Relaxed structures from a DFT study of Tc on Si's site in Si3N4 (P63/m)

They can include metastable forms and reference structures, such as a clean host or a free molecule. Learned potentials proposed many of the starting structures, and made any amorphous part.

A periodic cell (N96Si71Tc, charge -4, net moment 3 μB), relaxed in HSE06:
168
Lattice="0 -13.173 0 11.4082 -6.5865 0 -3.8027 6.5865 11.6245" pbc="T T T"
N 8.63 -15.282 0.74
Si 5.325 -14.714 0.731
Si 10.132 -14.35 0.738
N 5.296 -12.941 0.726
N 1.417 -11.184 0.721
N 8.968 -11.226 0.727
Si 7.39 -10.472 0.722
Si -0.148 -10.412 0.728
N 0.045 -8.765 0.731
N 7.526 -8.805 0.718
Si 9.063 -8.109 0.718
Tc 5.541 -7.862 0.722
Si 2.288 -7.747 0.724
N 3.79 -6.84 0.723
N 9.026 -6.37 0.725
N 1.273 -6.317 0.722
Si 3.661 -5.13 0.723
N 5.312 -4.642 0.725
N 0.98 -2.123 0.709
N 3.799 -2.108 0.724
Si 2.47 -1.168 0.713
Si 0.173 -2.632 2.135
N 10.437 -17.599 2.176
Si 7.83 -15.803 2.174
N 6.24 -15.132 2.184
N 10.016 -13.366 2.198
N 2.363 -13.343 2.169
Si 5.208 -12.026 2.175
Si 9.799 -11.655 2.178
Si 2.244 -11.617 2.168
N 3.85 -10.971 2.214
N 6.604 -11.005 2.194
N 2.495 -8.594 2.245
N 9.985 -8.548 2.157
Si 1.309 -5.423 2.202
Si 9.022 -5.419 2.168
Si 6.105 -5.065 2.212
N 2.819 -4.584 2.183
N -0.033 -4.351 2.187
N 7.673 -4.346 2.196
Si 4.147 -9.233 2.253
N 6.258 -6.724 2.368
N 8.632 -15.321 3.646
Si 5.379 -14.715 3.614
Si 10.049 -14.32 3.635
N 5.212 -12.981 3.639
N 1.397 -11.176 3.636
N 8.971 -11.207 3.64
Si -0.197 -10.501 3.626
Si 7.39 -10.483 3.638
Si 1.597 -8.135 3.618
Si 9.184 -8.097 3.616
N 1.335 -6.409 3.643
N 9.05 -6.369 3.635
N 5.223 -4.539 3.647
Si 3.61 -3.93 3.566
N 1.003 -2.167 3.587
N 3.779 -2.205 3.627
Si 2.415 -1.145 3.58
N 0 -8.791 3.668
N 7.613 -8.781 3.685
Si 6.232 -7.727 3.688
N 4.869 -8.791 3.791
Si 0.203 -2.677 5.031
N 2.384 -0.204 5.043
Si 5.183 -12.028 5.085
Si 2.211 -11.653 5.078
N 3.803 -10.99 5.129
N 6.592 -11.014 5.095
N 2.421 -8.561 5.111
N -1.411 -6.79 5.1
Si 1.381 -5.446 5.075
Si 8.997 -5.426 5.08
Si -1.592 -5.067 5.082
Si 6.021 -5.059 5.088
N 0.001 -4.395 5.067
N 2.795 -4.435 5.052
N 7.618 -4.384 5.093
Si 7.817 -2.666 5.079
N -1.38 -1.972 5.068
N 6.23 -1.967 5.084
N -1.006 2.176 5.094
Si 4.007 -9.269 5.159
N 6.203 -6.778 5.162
N 8.622 -15.347 6.541
N 5.218 -12.973 6.543
N 1.376 -11.195 6.532
N 8.981 -11.2 6.534
Si 7.393 -10.498 6.542
N 7.597 -8.782 6.546
Si 9.191 -8.108 6.524
Si -1.383 -7.741 6.547
N 1.406 -6.386 6.537
N 9.023 -6.38 6.53
N 5.184 -4.602 6.544
Si 3.589 -3.919 6.51
N 1.016 -2.184 6.463
N 3.796 -2.201 6.505
Si 5.389 -1.527 6.533
Si 2.415 -1.156 6.483
Si -0.211 -10.501 6.558
N -0.008 -8.783 6.558
N 4.815 -8.761 6.606
Si 1.587 -8.112 6.553
Si 6.215 -7.738 6.579
N 0 -4.402 7.946
Si 0.206 -2.683 7.913
N 2.401 -0.196 7.903
Si 5.19 -12.017 7.996
N 3.811 -10.975 8.004
N 6.598 -11.005 7.994
Si 4.007 -9.256 8.044
N 2.419 -8.556 8.009
N -1.421 -6.792 7.993
N 6.197 -6.784 8.018
Si 1.383 -5.44 7.991
Si -1.589 -5.066 7.988
Si 6.014 -5.063 7.997
N 2.792 -4.43 7.968
N 7.61 -4.391 7.983
Si 7.814 -2.674 7.994
N -1.38 -1.974 7.963
N 6.231 -1.97 7.984
Si -2.419 1.144 7.993
Si 2.215 1.522 7.987
N -1.01 2.161 8.016
N 1.069 -2.206 9.281
N -0.026 -8.789 9.444
N 7.605 -8.792 9.422
N 1.407 -6.392 9.438
N -2.405 -4.592 9.431
N 5.172 -4.615 9.439
Si 3.589 -3.897 9.428
N 3.813 -2.196 9.373
Si 5.385 -1.513 9.442
Si 2.433 -1.142 9.379
N -2.464 0.179 9.425
N 5.247 0.214 9.439
N 1.416 2.043 9.428
N -2.801 4.422 9.446
Si 7.408 -10.502 9.457
N 4.829 -8.735 9.469
Si 1.573 -8.126 9.474
Si -1.389 -7.73 9.465
Si 6.245 -7.733 9.473
Si -2.206 -1.548 9.455
Si -0.194 2.659 9.505
N 2.457 -0.139 10.7
Si 0.344 -2.646 10.819
N -1.308 -2.008 10.828
Si 5.218 -12.007 10.907
N 6.634 -11.014 10.905
N 3.869 -10.934 10.892
Si 4.025 -9.218 10.932
N 2.436 -8.546 10.905
N -1.441 -6.758 10.88
N 6.214 -6.777 10.905
Si 1.406 -5.439 10.901
Si 5.997 -5.067 10.901
Si -1.558 -5.031 10.898
N 0.048 -4.384 10.86
N 2.802 -4.419 10.874
N 7.574 -4.35 10.871
Si 7.78 -2.631 10.906
N 6.184 -1.962 10.901
Si -2.493 1.164 10.867
Si 2.302 1.52 10.863
N -0.984 2.005 10.888

A periodic cell (N96Si71Tc, charge -5, net moment 2 μB), relaxed in HSE06:
168
Lattice="0 -13.173 0 11.4082 -6.5865 0 -3.8027 6.5865 11.6245" pbc="T T T"
N 8.593 -15.264 0.739
Si 5.321 -14.712 0.729
Si 10.106 -14.354 0.736
N 5.29 -12.941 0.725
N 1.411 -11.187 0.723
N 8.958 -11.23 0.726
Si 7.364 -10.457 0.722
Si -0.163 -10.425 0.729
N -0.021 -8.79 0.732
N 7.562 -8.81 0.719
Si 9.078 -8.107 0.72
Tc 5.566 -7.943 0.723
Si 2.392 -7.686 0.724
N 3.823 -6.772 0.723
N 9.034 -6.368 0.727
N 1.27 -6.324 0.722
Si 3.676 -5.092 0.724
N 5.323 -4.591 0.725
N 0.981 -2.125 0.711
N 3.794 -2.101 0.724
Si 2.464 -1.163 0.715
Si 0.177 -2.636 2.139
N 10.435 -17.616 2.184
Si 7.818 -15.803 2.174
N 6.231 -15.127 2.188
N 10.005 -13.366 2.197
N 2.355 -13.342 2.173
Si 5.203 -12.023 2.175
Si 9.791 -11.654 2.172
Si 2.247 -11.61 2.169
N 3.847 -10.972 2.22
N 6.617 -11.032 2.203
Si 4.18 -9.221 2.206
N 2.505 -8.58 2.229
N 9.998 -8.541 2.165
Si 1.312 -5.421 2.194
Si 9.012 -5.424 2.173
Si 6.103 -5.075 2.201
N 2.807 -4.554 2.182
N -0.036 -4.353 2.187
N 7.671 -4.343 2.199
N 6.284 -6.718 2.363
N 8.63 -15.321 3.645
Si 5.375 -14.711 3.616
Si 10.05 -14.322 3.629
N 5.205 -12.981 3.643
N 1.396 -11.175 3.64
N 8.976 -11.205 3.643
Si -0.198 -10.501 3.625
Si 7.391 -10.487 3.637
Si 1.605 -8.135 3.597
Si 9.183 -8.101 3.619
N 1.337 -6.406 3.638
N 9.051 -6.373 3.642
N 5.219 -4.539 3.644
Si 3.607 -3.926 3.565
N 1.004 -2.169 3.594
N 3.776 -2.201 3.633
Si 2.413 -1.142 3.584
N 0.002 -8.791 3.666
N 7.615 -8.787 3.688
Si 6.23 -7.73 3.665
N 4.875 -8.798 3.785
Si 0.203 -2.678 5.037
N 2.38 -0.205 5.049
Si 5.182 -12.027 5.085
Si 2.211 -11.652 5.082
N 3.802 -10.99 5.133
N 6.594 -11.02 5.098
Si 4.009 -9.268 5.145
N 2.42 -8.561 5.102
N -1.411 -6.791 5.098
Si 1.383 -5.447 5.07
Si 8.997 -5.428 5.082
Si -1.591 -5.068 5.08
Si 6.019 -5.067 5.08
N 0.002 -4.396 5.068
N 2.795 -4.435 5.053
N 7.617 -4.386 5.093
Si 7.816 -2.669 5.077
N -1.38 -1.973 5.075
N 6.229 -1.966 5.085
N -1.008 2.176 5.097
N 6.202 -6.783 5.156
N 8.622 -15.348 6.539
N 5.217 -12.974 6.543
N 1.375 -11.197 6.537
N 8.982 -11.201 6.534
Si 7.393 -10.499 6.542
N 7.597 -8.784 6.548
Si 1.589 -8.113 6.544
Si 9.191 -8.111 6.533
Si -1.383 -7.741 6.545
N 1.405 -6.387 6.533
N 9.025 -6.382 6.535
N 5.186 -4.605 6.541
Si 3.591 -3.922 6.51
N 1.015 -2.185 6.47
N 3.796 -2.203 6.506
Si 5.389 -1.528 6.534
Si 2.413 -1.157 6.493
Si -0.21 -10.502 6.559
N -0.007 -8.783 6.556
N 4.812 -8.764 6.602
Si 6.213 -7.74 6.573
N 0 -4.403 7.942
Si 0.208 -2.681 7.929
N 2.399 -0.201 7.911
Si 5.188 -12.019 7.998
N 3.809 -10.977 8.005
N 6.597 -11.005 7.994
Si 4.006 -9.258 8.039
N 2.418 -8.556 8.003
N -1.425 -6.791 7.992
N 6.197 -6.787 8.015
Si 1.382 -5.439 7.989
Si -1.588 -5.063 7.99
Si 6.016 -5.066 7.995
N 2.796 -4.436 7.965
N 7.612 -4.393 7.981
Si 7.814 -2.676 7.994
N -1.381 -1.974 7.972
N 6.233 -1.971 7.984
Si -2.417 1.142 7.999
Si 2.212 1.515 7.997
N -1.011 2.163 8.016
N 1.075 -2.214 9.288
N -0.028 -8.785 9.438
N 7.607 -8.792 9.424
N 1.4 -6.392 9.432
N -2.406 -4.59 9.43
N 5.177 -4.613 9.434
Si 3.591 -3.902 9.428
N 3.816 -2.202 9.372
Si 5.384 -1.516 9.444
Si 2.43 -1.144 9.403
N -2.461 0.182 9.43
N 5.248 0.21 9.436
N 1.412 2.043 9.433
N -2.799 4.419 9.444
Si 7.406 -10.502 9.46
N 4.825 -8.736 9.466
Si 1.57 -8.123 9.467
Si -1.391 -7.728 9.466
Si 6.245 -7.736 9.474
Si -2.198 -1.548 9.477
Si -0.197 2.663 9.506
N 2.483 -0.133 10.707
N -1.297 -1.994 10.843
Si 5.209 -12.012 10.905
N 6.632 -11.031 10.899
N 3.867 -10.931 10.89
Si 4.014 -9.217 10.929
N 2.427 -8.541 10.897
N -1.449 -6.756 10.879
N 6.203 -6.778 10.902
Si 1.401 -5.436 10.899
Si 5.99 -5.067 10.905
Si -1.555 -5.023 10.901
N 0.045 -4.386 10.856
N 2.816 -4.446 10.864
N 7.571 -4.353 10.872
Si 0.377 -2.635 10.867
Si 7.784 -2.636 10.906
N 6.197 -1.955 10.898
Si -2.49 1.166 10.875
Si 2.299 1.509 10.875
N -0.997 2.035 10.89
